Computed values

Formula, Case, Theory, Remark, Result
gas-phase reaction HfCp2Cl2 + cyclo[NHSiH2NHSiH2] → Hf(NHSiH2NHSiH2(cyclo[CHCHCHCHCH]))CpCl2, second reactant: a molecular model of a silazane ring of two Si; surface modeled: silicon nitride, ωB97M-V//ωB97X-D3(BJ), "not checked against measurements; the new group bends back onto the metal, which a surface may not allow; a structure keeps a stray imaginary mode", enthalpy of reaction at 298 K -21.9 kJ/mol; reaction free energy ΔG at 100 °C and 1 bar 42.3 kJ/mol; reaction free energy ΔG at 200 °C and 1 bar 60.9 kJ/mol; reaction free energy ΔG at 300 °C and 1 bar 79.5 kJ/mol; reaction free energy ΔG at 400 °C and 1 bar 98.1 kJ/mol
gas-phase protolysis Rh(EtCp)(cod) + HCOOH → Rh(HCOO)(cod) + EtCpH, "EtCpH: 1-ethylcyclopentadiene, cod: 1,5-cyclooctadiene", PBE0-D3(BJ)//ωB97X-D3(BJ), the same calculation in ωB97M-V missed its lab check on transition metals' reaction enthalpies, enthalpy of reaction at 298 K 76.3 kJ/mol
gas-phase protolysis SiH(N(CH3)2)3 + CH3SH → Si(N(CH3)2)3(SCH3) + H2, -, r2SCAN-D4//ωB97X-D3(BJ), -, enthalpy of reaction at 298 K -61.1 kJ/mol
gas-phase reaction AlH(CH3)(NH2) + NH3 → AlH(NH2)2 + CH4, -, ωB97M-V//ωB97X-D3(BJ), -, enthalpy of reaction at 298 K -90.3 kJ/mol; reaction free energy ΔG at 100 °C and 1 bar -83.5 kJ/mol; reaction free energy ΔG at 200 °C and 1 bar -82.1 kJ/mol; reaction free energy ΔG at 300 °C and 1 bar -80.7 kJ/mol; reaction free energy ΔG at 400 °C and 1 bar -79.3 kJ/mol
protolysis reaction NbI5(g) + CH3CH(CH3)OH(g) → Nb(CH3CH(CH3)O)I4(g) + HI(g), -, PBE0-D3(BJ)//ωB97X-D3(BJ), the same calculation in ωB97M-V missed its lab check on transition metals' reaction enthalpies, enthalpy of reaction at 298 K -46.5 kJ/mol
homogeneous gas reaction in which YCl3 and SiH2Cl2 swap ligands to yield YHCl2 and SiHCl3, -, ωB97M-V//ωB97X-D3(BJ), not checked against measurements, enthalpy of reaction at 298 K 133.3 kJ/mol; reaction free energy ΔG at 100 °C and 1 bar 129.8 kJ/mol; reaction free energy ΔG at 200 °C and 1 bar 128.3 kJ/mol; reaction free energy ΔG at 300 °C and 1 bar 126.6 kJ/mol; reaction free energy ΔG at 400 °C and 1 bar 124.7 kJ/mol
gas-phase reaction W(OH)3F3 + H2O → W(OH)4F2 + HF, -, PBE0-D3(BJ)//ωB97X-D3(BJ), the same calculation in ωB97M-V missed its lab check on transition metals' reaction enthalpies, enthalpy of reaction at 298 K 30.6 kJ/mol
the gas-phase abstraction W(CH3)6 + H → W(CH2)(CH3)5 + H2, -, PW6B95-D3(BJ)//ωB97X-D3(BJ), "the same calculation in ωB97M-V missed its lab check on transition metals' reaction enthalpies; a species has a lower, rearranged form", enthalpy of reaction at 298 K -30.5 kJ/mol
gas-phase ligand exchange Si(CH3)3(N(CH3)2) + CH3CH2OH → Si(CH3)3(OCH2CH3) + HN(CH3)2, -, PW6B95-D3(BJ)//ωB97X-D3(BJ), -, enthalpy of reaction at 298 K -51.8 kJ/mol
gas-phase abstraction Ni(Me-amd)2 + CH3 → Ni(CH3NC(CH2)NCH3)(Me-amd) + CH4, "Me-amd: N,N'-dimethylacetamidinate", ωB97M-V//ωB97X-D3(BJ), this method missed its lab check on transition metals' reaction enthalpies, enthalpy of reaction at 298 K -31.1 kJ/mol; reaction free energy ΔG at 100 °C and 1 bar -32.5 kJ/mol; reaction free energy ΔG at 200 °C and 1 bar -32.8 kJ/mol; reaction free energy ΔG at 300 °C and 1 bar -33.2 kJ/mol; reaction free energy ΔG at 400 °C and 1 bar -33.5 kJ/mol
gas-phase reaction Al(CH3)2Cl + PH3 → Al(CH3)(PH2)Cl + CH4, -, ωB97M-V//ωB97X-D3(BJ), -, enthalpy of reaction at 298 K -40.2 kJ/mol; reaction free energy ΔG at 100 °C and 1 bar -38.3 kJ/mol; reaction free energy ΔG at 200 °C and 1 bar -38.0 kJ/mol; reaction free energy ΔG at 300 °C and 1 bar -37.7 kJ/mol; reaction free energy ΔG at 400 °C and 1 bar -37.4 kJ/mol
vapor-phase oxidative addition reaction between Ir(acac)(CO) and H2S yielding IrH(acac)(SH)(CO), acac: acetylacetonate, ωB97M-V//ωB97X-D3(BJ), this method missed its lab check on transition metals' reaction enthalpies, enthalpy of reaction at 298 K -200.1 kJ/mol; reaction free energy ΔG at 100 °C and 1 bar -142.4 kJ/mol; reaction free energy ΔG at 200 °C and 1 bar -126.9 kJ/mol; reaction free energy ΔG at 300 °C and 1 bar -111.5 kJ/mol; reaction free energy ΔG at 400 °C and 1 bar -96.2 kJ/mol